Calculated properties

## zircon lutetium vanadate
PBEsol results
ΔH$_{f}$: -3.07 eV atom⁻¹

## ZrTaN2 (space group P-6m2)
PBEsol results
ΔH$_{f}$: -1.57 eV atom⁻¹

## cubic La$_{6}$AlInN$_{2}$ (space group Fm$\bar{3}$m, cubic)
PET-OMAD-S (machine-learned potential) results
ΔH$_{f}$: -0.81 eV atom⁻¹

## trigonal LaCd$_{2}$Ge$_{2}$ (space group P$\bar{3}$m1, trigonal)
r2SCAN results
ΔH$_{f}$: -0.43 eV atom⁻¹

## B2 LuAu
PBEsol results
ΔH$_{f}$: -0.86 eV atom⁻¹

## cubic CaCd$_{3}$O$_{4}$ (space group Pm$\bar{3}$m, cubic)
PBE+D3 results
remark: doubtful: it includes the strain energy of another functional's geometry
ΔH$_{f}$: -1.57 eV atom⁻¹

## orthorhombic SrCaGa$_{8}$ (space group Cmmm, orthorhombic)
PBEsol results
ΔH$_{f}$: -0.42 eV atom⁻¹

## tetragonal In$_{2}$AlP$_{3}$ (space group I$\bar{4}$m2, tetragonal)
PET-OMAD-S (machine-learned potential) results
ΔH$_{f}$: -0.31 eV atom⁻¹

## A15 V3Pt (space group Pm-3n)
PBE results
remark: doubtful: it includes the strain energy of another functional's geometry
ΔH$_{f}$: -0.43 eV atom⁻¹

## tetragonal Cd$_{2}$MgS$_{3}$ (space group I$\bar{4}$m2, tetragonal)
PET-MAD-S 1.6 (machine-learned potential) results
ΔH$_{f}$: -1.11 eV atom⁻¹

## CaAl2C2 (space group P-3m1)
r2SCAN results
ΔH$_{f}$: -0.41 eV atom⁻¹

## cubic LiMgRhSn (space group F$\bar{4}$3m, cubic)
PET-OMAD-S (machine-learned potential) results
ΔH$_{f}$: -0.56 eV atom⁻¹

## tetragonal CaCuSe$_{2}$ (space group P4/mmm, tetragonal)
SevenNet-l3i5 (machine-learned potential) results
ΔH$_{f}$: -0.89 eV atom⁻¹

## Mg3P2 (space group P-3m1)
PBEsol results
ΔH$_{f}$: -0.65 eV atom⁻¹
expt.: Mg3P2 (Ia-3): formation enthalpy = -464.6 kJ/mol (298 K, relative to white phosphorus)

## rhombohedral magnesium tin nitride (MgSnN$_{2}$) (space group R$\bar{3}$m, rhombohedral)
PET-OMat-S (machine-learned potential) results
ΔH$_{f}$: -0.31 eV atom⁻¹

## rhombohedral PtCoO$_{2}$ (space group R$\bar{3}$m, rhombohedral)
TPSS results
remark: doubtful: it includes the strain energy of another functional's geometry
ΔH$_{f}$: -0.87 eV atom⁻¹

## L12 Cu$_{3}$Pd (space group Pm$\bar{3}$m, cubic)
PBEsol results
ΔH$_{f}$: -0.10 eV atom⁻¹

## tetragonal WTiC$_{2}$ (space group P$\bar{4}$m2, tetragonal)
MACE-MPA-0 (machine-learned potential) results
ΔH$_{f}$: -0.08 eV atom⁻¹

## TiRuGe (space group P4/nmm)
PET-MAD-S 1.6 (machine-learned potential) results
ΔH$_{f}$: -0.61 eV atom⁻¹

## CaAl2Si2-type BaCd$_{2}$As$_{2}$
PBE results
ΔH$_{f}$: -0.64 eV atom⁻¹

## trigonal TaWMoP$_{3}$ (space group P3m1, trigonal)
r2SCAN results
ΔH$_{f}$: -0.70 eV atom⁻¹

## AlB2-type zirconium boride
PET-MAD-S 1.6 (machine-learned potential) results
ΔH$_{f}$: -1.07 eV atom⁻¹
expt.: formation enthalpy = -78 kcal/mol (single crystal, 298.15 K)

## tetragonal Ge$_{3}$Sn (space group P$\bar{4}$m2, tetragonal)
PBEsol results
ΔH$_{f}$: 0.04 eV atom⁻¹

## rock-salt LaSe (space group Fm-3m)
PBE results
ΔH$_{f}$: -1.97 eV atom⁻¹
expt.: formation enthalpy = -398.5 kJ/mol (298 K)